DFT results

monoclinic HfO$_2$ (P2$_1$/c, #14), Zr–Zr complex ($\mathrm{Zr_{Hf}}$–$\mathrm{Zr_{Hf}}$), charge -1, spin 1/2, about C1 symmetry, nucleus: O with 2 Hf at 2.11 to 2.25 Å and 2 Zr at 2.15 to 2.21 Å, 2.21 Å from the atom with the most spin
functional: PBEsol on HSE06 geometries
isotropic ¹⁷O hyperfine constant A$_{iso}$: 1.96 MHz
¹⁷O anisotropic hfi parameter (A∥ − a)/2: -5.36 MHz
¹⁷O C$_Q$: 0.33 MHz
atomic spin population (Voronoi partitioning): 0.068 electrons

wurtzite ZnO (P63mc), Ru on Zn's site, charge 0, spin 2, about Cs symmetry, nucleus: O with 3 Zn at 1.95 to 1.96 Å and 1 Ru at 2.19 Å, 2.19 Å from the atom with the most spin, mean of 2 alike
functional: DD-PBE0 on HSE06 geometries
isotropic ¹⁷O hyperfine constant A$_{iso}$: -16.9 MHz
¹⁷O anisotropic hfi parameter (A∥ − a)/2: -2.40 MHz
¹⁷O C$_Q$: -0.86 MHz
atomic spin population (Voronoi partitioning): 0.126 electrons

ZrSiO4 (I41/amd), N on O's site next to P on Si's site, charge -1, spin 1/2, about C1 symmetry, nucleus: O with 1 Si at 1.61 Å and 2 Zr at 2.19 to 2.21 Å, 2.21 Å from the atom with the most spin
functional: HSE06
remark: this charge is never the stable one
isotropic ¹⁷O hyperfine constant A$_{iso}$: 6.35 MHz
¹⁷O anisotropic hfi parameter (A∥ − a)/2: -1.66 MHz
atomic spin population (Voronoi partitioning): 0.040 electrons
net s-electron spin within the atom's projector augmented-wave sphere: -0.001 electrons
atomic p spin population ρ$_p$ (PAW sphere): 0.001 electrons

m-O$_2$Zr, O–Hf complex ($\mathrm{O_{i}}$–$\mathrm{Hf_{Zr}}$), charge +1, spin 1/2, about C1 symmetry, nucleus: O with 1 O at 1.37 Å, 2 Zr at 2.19 to 2.58 Å and 1 Hf at 2.81 Å, part of the defect and with the most spin
functional: DD-PBE0 on HSE06 geometries
remark: this charge is never the stable one
isotropic ¹⁷O hyperfine constant A$_{iso}$: -39.5 MHz
¹⁷O anisotropic hfi parameter (A∥ − a)/2: -101 MHz
atomic spin population (Voronoi partitioning): 0.543 electrons

alpha-quartz GeO$_2$ (P3$_1$21, #152), vacancy–Hf complex ($\mathrm{V_{O}}$–$\mathrm{Hf_{Ge}}$), charge +1, spin 1/2, about C1 symmetry, nucleus: O with 2 Ge at 1.73 to 1.77 Å, 1.77 Å from the atom with the most spin
functional: PBEsol on HSE06 geometries
remark: this charge is never the stable one
isotropic ¹⁷O hyperfine constant A$_{iso}$: -105 MHz
¹⁷O anisotropic hfi parameter (A∥ − a)/2: -12.1 MHz
¹⁷O C$_Q$: -7.81 MHz
atomic spin population (Voronoi partitioning): 0.085 electrons

anatase O$_2$Ti (I4$_1$/amd, #141), Y–Y complex ($\mathrm{Y_{Ti}}$–$\mathrm{Y_{Ti}}$), charge -1, spin 1/2, about C1 symmetry, nucleus: O with 3 Ti at 1.91 to 1.99 Å, 2.6 Å from the atom with the most spin
functional: r2SCAN on HSE06 geometries
remark: in a test radical the isotropic part was over 25% off the all-electron value
isotropic ¹⁷O hyperfine constant A$_{iso}$: -15.6 MHz
¹⁷O anisotropic hfi parameter (A∥ − a)/2: -9.68 MHz

HfO$_4$Zr (Pc, #7), Ta–C complex ($\mathrm{Ta_{Hf}}$–$\mathrm{C_{O}}$), polar orthorhombic phase, Hf and Zr in alternate (001) planes, charge 0, spin 1/2, on the O site with 2 Hf and 1 Zr at a mean 2.11 Å, about C1 symmetry, nucleus: O with 2 Hf at 2.05 to 2.15 Å and 1 Zr at 2.14 Å, 2.72 Å from the atom with the most spin
functional: r2SCAN on HSE06 geometries
remark: this charge is never the stable one; in a test radical the isotropic part was over 25% off the all-electron value
isotropic ¹⁷O hyperfine constant A$_{iso}$: -19.3 MHz
¹⁷O anisotropic hfi parameter (A∥ − a)/2: -6.63 MHz

θ-Al$_2$O$_3$, Si–Si complex ($\mathrm{Si_{Al}}$–$\mathrm{Si_{Al}}$), charge -1, spin 1/2, on the Al site with 4 O at a mean 1.77 Å and the Al site with 6 O at a mean 1.93 Å, about Cs symmetry, nucleus: O with 3 Al at 1.77 to 1.82 Å, 3.25 Å from the atom with the most spin
functional: PBEsol on HSE06 geometries
remark: this charge is never the stable one
isotropic ¹⁷O hyperfine constant A$_{iso}$: -67.4 MHz
¹⁷O anisotropic hfi parameter (A∥ − a)/2: -7.37 MHz
¹⁷O C$_Q$: 3.36 MHz
atomic spin population (Voronoi partitioning): 0.055 electrons

rock-salt MgO, H–Ga complex ($\mathrm{H_{i}}$–$\mathrm{Ga_{Mg}}$), charge +1, spin 1/2, about C4v symmetry, nucleus: O with 1 Ga at 1.85 Å and 5 Mg at 2.11 to 2.17 Å, 3.55 Å from the atom with the most spin
functional: PBEsol on HSE06 geometries
remark: this charge is never the stable one
isotropic ¹⁷O hyperfine constant A$_{iso}$: -12.3 MHz
¹⁷O anisotropic hfi parameter (A∥ − a)/2: -1.73 MHz
¹⁷O C$_Q$: -2.80 MHz
atomic spin population (Voronoi partitioning): 0.009 electrons

HfO$_4$Si (I4$_1$/amd, #141), Fe on the Hf site, charge -1, spin 5/2, about D2d symmetry, nucleus: O with 1 Si at 1.63 Å and 2 Hf at 2.12 to 2.27 Å, 4.49 Å from the atom with the most spin, mean of 4 alike
functional: PBEsol on HSE06 geometries
isotropic ¹⁷O hyperfine constant A$_{iso}$: -0.54 MHz
¹⁷O anisotropic hfi parameter (A∥ − a)/2: -0.29 MHz
¹⁷O C$_Q$: -2.64 MHz
atomic spin population (Voronoi partitioning): 0.007 electrons

alpha-quartz SiO2 (P3221), Ga on Si's site next to Ga on Si's site, charge -1, spin 1/2, about C1 symmetry, nucleus: O with 1 Si at 1.58 Å and 1 Ga at 1.78 Å, 2.91 Å from the atom with the most spin
functional: PBEsol on HSE06 geometries
isotropic ¹⁷O hyperfine constant A$_{iso}$: 0.11 MHz
¹⁷O anisotropic hfi parameter (A∥ − a)/2: -10.5 MHz
¹⁷O C$_Q$: -4.72 MHz
atomic spin population (Voronoi partitioning): 0.065 electrons

beta-Ga$_2$O$_3$, K on the Ga site, charge +1, spin 3/2, on the Ga site with 4 O at a mean 1.84 Å, about C1 symmetry, nucleus: O with 3 Ga at 1.86 to 2.05 Å, 5.41 Å from the atom with the most spin
functional: PBEsol on HSE06 geometries
remark: a lower, rearranged state exists
isotropic ¹⁷O hyperfine constant A$_{iso}$: -13.1 MHz
¹⁷O anisotropic hfi parameter (A∥ − a)/2: -13.7 MHz
¹⁷O C$_Q$: 1.16 MHz
atomic spin population (Voronoi partitioning): 0.258 electrons

cubic O$_3$Y$_2$ (Ia-3, #206), Al on the Y site, charge +2, spin 1, on the Y site with 6 O at a mean 2.28 Å, about C2 symmetry, nucleus: O with 1 Al at 1.85 Å and 3 Y at 2.43 to 2.66 Å, 2.81 Å from the atom with the most spin, mean of 2 alike
functional: r2SCAN on HSE06 geometries
remark: in a test radical the isotropic part was over 25% off the all-electron value
isotropic ¹⁷O hyperfine constant A$_{iso}$: -8.62 MHz
¹⁷O anisotropic hfi parameter (A∥ − a)/2: -6.30 MHz

tetragonal rutile O$_2$Sn, Nb–Al complex ($\mathrm{Nb_{Sn}}$–$\mathrm{Al_{Sn}}$), charge +1, spin 1/2, about Cs symmetry, nucleus: O with 1 Al at 1.93 Å and 2 Sn at 2.10 Å, 2.69 Å from the atom with the most spin, mean of 2 alike
functional: PBEsol on HSE06 geometries
isotropic ¹⁷O hyperfine constant A$_{iso}$: -3.80 MHz
¹⁷O anisotropic hfi parameter (A∥ − a)/2: -11.7 MHz
¹⁷O C$_Q$: 4.96 MHz
atomic spin population (Voronoi partitioning): 0.077 electrons

zinc-blende InP (F-43m, #216), S–O complex ($\mathrm{S_{P}}$–$\mathrm{O_{P}}$), charge +1, spin 1/2, about Cs symmetry, nucleus: O with 4 In at 2.30 to 2.31 Å, part of the defect, 2.31 Å from the atom with the most spin
functional: PBEsol on HSE06 geometries
remark: this charge is never the stable one
isotropic ¹⁷O hyperfine constant A$_{iso}$: -278 MHz
¹⁷O anisotropic hfi parameter (A∥ − a)/2: -1.33 MHz
¹⁷O C$_Q$: -0.23 MHz
atomic spin population (Voronoi partitioning): 0.098 electrons

A-La$_2$O$_3$, Sb on the La site, charge +1, spin 1/2, about C3v symmetry, nucleus: O with 1 Sb at 1.99 Å and 3 La at 2.53 to 2.66 Å, 1.99 Å from the atom with the most spin, mean of 3 alike
functional: r2SCAN on HSE06 geometries
remark: this charge is never the stable one; in a test radical the isotropic part was over 25% off the all-electron value
isotropic ¹⁷O hyperfine constant A$_{iso}$: -62.5 MHz
¹⁷O anisotropic hfi parameter (A∥ − a)/2: -25.1 MHz

N$_2$OSi$_2$ (Cmc2$_1$, #36), Mn on the Si site, charge -1, spin 2, about C1 symmetry, nucleus: O with 1 Si at 1.60 Å and 1 Mn at 1.81 Å, 1.81 Å from the atom with the most spin
functional: r2SCAN on HSE06 geometries
remark: in a test radical the isotropic part was over 25% off the all-electron value
isotropic ¹⁷O hyperfine constant A$_{iso}$: -3.93 MHz
¹⁷O anisotropic hfi parameter (A∥ − a)/2: 2.72 MHz

tetragonal O$_3$SrTi (I4/mcm, #140), Sc–Na complex ($\mathrm{Sc_{Ti}}$–$\mathrm{Na_{Sr}}$), charge -1, spin 1/2, about C1 symmetry, nucleus: O with 1 Ti at 1.88 Å, 1 Sc at 2.06 Å, 1 Na at 2.70 Å and 2 Sr at 2.70 to 2.87 Å, 2.53 Å from the atom with the most spin
functional: PBEsol on HSE06 geometries
remark: this charge is never the stable one; some of the distortion may be the host's own
isotropic ¹⁷O hyperfine constant A$_{iso}$: -12.3 MHz
¹⁷O anisotropic hfi parameter (A∥ − a)/2: -22.2 MHz
¹⁷O C$_Q$: -2.62 MHz
atomic spin population (Voronoi partitioning): 0.147 electrons